First-principles data

At the r2SCAN + SOC level, LaFeO4 (I41/amd) shows an orbital contribution to the Fe magnetic moment with spins oriented along the c axis of 0.016 μB and a μ_orb of Fe (spins ∥ a) of -0.019 μB. According to r2SCAN + SOC, Cu₂GaAlO₄ (P3̄m1, #164) has an electrical conductivity per relaxation time σ/τ of the undoped material at 900 K of 0.00053 ×10¹⁸ per Ω m s. According to r2SCAN with HSE06 band edges, Sb incorporated on the Ge sublattice (Sb_Ge) in α-Ga₄GeO₈ (at the defect's most favorable μ limit) (remark: further charges may be stable) has a formation energy at the VBM for charge state +1 of -2.72 eV and a formation energy at the VBM for charge state -1 of 5.74 eV. At the r2SCAN + SOC level, Y₂FeCuC (P4/mmm, #123) shows a MAE density of -0.11 MJ/m³ and a magnetocrystalline anisotropy energy of -0.061 meV per magnetic atom. According to r2SCAN + SOC, Cs2InCrCl6 (Fm-3m) has a MAE density of -0.0051 MJ/m³ and a magnetocrystalline anisotropy energy of -0.0092 meV per magnetic atom. According to r2SCAN with HSE06 band edges, Ti on Nb's site in Ba4Nb2O9 (P63/m) (in the growth that favours it most) has a formation energy at the VBM for charge state 0 of 1.40 eV and a formation energy at the VBM for charge state -1 of 2.82 eV. According to r2SCAN + SOC, Cu2ZrSe2S (C2/m) (remark: The undoped crystal's own electrons and holes change the coefficient by 10 μV/K or more up to 10¹⁸ per cm³ at 600 K and up to 10¹⁹ at 900 K, and the second set's often at heavier doping and lower temperature too. Those values hang on the gap, and on giving electrons and holes the same relaxation time. r2SCAN usually makes a gap too narrow) has an intrinsic thermopower along the third most conductive direction at 300 K of 179 uV/K, an intrinsic thermopower along the third most conductive direction at 600 K of 89 uV/K and an intrinsic thermopower along the third most conductive direction at 900 K of 104 uV/K. According to r2SCAN + SOC, Fe₂NiZn (P4mm, #99) has a MAE density of 0.32 MJ/m³, a magnetocrystalline anisotropy energy of 0.047 meV per magnetic atom, a μ₀H_a of 0.54 T, a hardness parameter κ of 0.43 and an upper limit of the energy product of 405 kJ/m³.